[DFT (r2SCAN)] NaAgLiRhH6 (P3m1) (remark: doubtful: the cell and its end members may not have kept one structure): alloy formation enthalpy from the P-3m1 parent compounds Na2LiRhH6 and Ag2LiRhH6 = 10.76 meV/atom
[DFT (r2SCAN)] Zn7S5Te2 (R3m): ρ_calc = 4.708 g/cm^3, nearest-neighbor distance averaged over all atoms = 2.369 Å, a = 3.961 Å, cell parameter along the c axis = 67.99 Å, average of the 4 shortest interatomic distances from the Zn site = 2.431 Å
[WC] RbAlAsH (P3m1): V/N = 22.6 Å³/atom
[PET-OMat-S (machine-learned potential)] TaCuCo4 (F-43m): formation energy from the elements = -0.08 eV/atom
[PET-OMat-S (machine-learned potential)] Zr4Sc2C3 (C2/m): incompressibility = 103 GPa
[WC] YTaGa (P4/nmm), in the unit cell of ScTaGa: density of electronic states g(E) within roughly 0.2 eV on either side of the Fermi level = 0.836 states/eV per atom
[hybrid DFT (HSE06)] Al2Ga3P3Se3 (Pm): ρ_calc = 3.973 g/cm^3, nearest-neighbor distance averaged over all atoms = 2.366 Å, a = 5.530 Å, cell parameter along the b axis = 3.865 Å, cell parameter along the c axis = 11.60 Å, conventional-cell β = 90.03 degrees
[DFT-PBEsol] ordered HgTe0.5S0.5 (P-4m2): calculated band-gap energy = 0.00 eV
[DFT (r2SCAN)] LaHfAs (P4/nmm): density of electronic states g(E) within roughly 0.2 eV on either side of the Fermi level = 0.682 states/eV per atom, direction-averaged ω_p = 2.783 eV, basal-plane Drude plasma energy ħω_p = 2.943 eV, c-axis Drude plasma frequency = 2.430 eV, ρ × λ (directional average) = 25.30 10⁻¹⁶ Ω m², (ρλ)_ab = 23.75 10⁻¹⁶ Ω m²
[optB88-vdW] Ga5NSb4 (Cm): calculated band-gap energy = 0.00 eV
[EV93] CdZn5Te6 (P3m1), in the unit cell of MgZn5Te6: direction-averaged optical dielectric constant = 7.790, n_avg (long-wavelength limit, mean over directions) = 2.791
[hybrid DFT (HSE06)] VNb (Fd-3m), in the unit cell of TaNb (remark: doubtful): net spin moment = 0.85 μB/atom
[rVV10] Ni2Te (Cmcm), +0.5% biaxial strain in the (010) plane: lowest ω_opt(Γ) (< 0 if imaginary) = 73.65 cm-1
[DFT (r2SCAN)] PoGa2S4 (I4/m), (001) in-plane biaxial strain of +2.4%: lowest ω_opt(Γ) (< 0 if imaginary) = 90.11 cm-1, direction-averaged optical dielectric constant = 6.322, n_avg (long-wavelength limit, mean over directions) = 2.514, linear birefringence (e-ray index minus o-ray index) = -0.379
[DFT (r2SCAN)] Ba2CaTaS6 (C2/m): formation energy from the elements = -1.81 eV/atom
[hybrid DFT (HSE06)] CdIrF6 (R-3): formation energy from the elements = -1.90 eV/atom